Simulation summary

crystal, symmetry, theory, resistivity times mean free path along worst axis [×10⁻¹⁶ Ω m²]
rhombohedral Ti2InC, "R-3m, no. 166", DFT (r2SCAN), 57.5
La3Ir7Zn2, R-3m, DFT (r2SCAN), 43.5
tetragonal CaSc4Ni5, "P4/mmm, no. 123", DFT (r2SCAN), 19.4
tetragonal La2Zn4In3Ga, "P-4m2, no. 115", DFT (r2SCAN), 22.9
triclinic Zn3Ga3Al2, "P-1, no. 2", DFT (r2SCAN), 9.35
orthorhombic NbCoPd, "Cmcm, no. 63", DFT (r2SCAN), 17.8
monoclinic Mg2AgAuAs2, "Pm, no. 6", DFT (r2SCAN), 230
orthorhombic Mg2NiRuGe2, "Ibam, no. 72", DFT (r2SCAN), 28.6